According to MACE-MPA-0 (machine-learned potential), Na3In2GaO6 (space group P-31m) (+2% [0001] uniaxial strain) has a mean atomic volume of 12.7 Å^3/atom.

At the MS0 level, Mg2SnTe3 (space group Immm) (remark: doubtful: the gap is so narrow that the bands may be crossed or inverted) shows a calculated bandgap energy of 0.11 eV.

At the rSCAN level, Zr4C3N (space group P4/mmm) shows an electronic density of states near the Fermi level (within about 0.2 eV) of 0.193 states/eV per atom.

According to PBEsol, Ca2ThTe4 (space group Cmmm) has a static k value of 13.9.

According to LDA, Rb2K2Sr3CaSb4 (space group Fmm2) (remark: doubtful: it includes the strain energy of another functional's geometry) has a ΔE_f of -0.78 eV atom⁻¹.

According to LAK, delta-Pd2Al3 (space group P-3m1) has an electronic density of states near the Fermi level (within about 0.2 eV) of 0.214 states/eV per atom.

According to DD-r2SCANH, ReO3-type ScF3 has a calculated bandgap energy of 13.01 eV.

According to PBEsol, L12-ordered AgCu3 (remark: without LO-TO splitting) has a maximum zone-center phonon frequency (no LO-TO splitting) of 232 cm^-1.

At the rSCAN level, IrRhCdPb (space group F-43m) shows a mean atomic volume of 17.4 Å^3/atom.

According to HSE06, WTi2VC4 (space group Pmm2) (constrained to the WMo2VC4 lattice) has an electronic density of states near the Fermi level (within about 0.2 eV) of 0.534 states/eV per atom.

At the r²SCAN level, RbTlAu2I4 (space group I222) shows a directional harmonic mean hole mass ⟨1/m_h*⟩⁻¹ of 1.788 m0.

According to PBEsol, Mg3Se2Te (space group I-4m2) (remark: doubtful) has a direction-averaged lattice contribution to the thermal conductivity at 300 K of 8.132 W/(m·K) and a κ_l,avg (300 K, no isotope scattering) of 8.488 W/(m·K).